{"formula": "Er(OH)Se", "sg": "Pnnm, orthorhombic", "xc": "r2SCAN+rVV10", "remark": "4f moments left out", "net magnetic moment μ [μB per atom]": 0.00}